Computed values

Calculations on Cu₂InGaO₄ in P3̄m1, trigonal with DFT (PBEsol) yield a theoretical E_gap of 0.3 eV.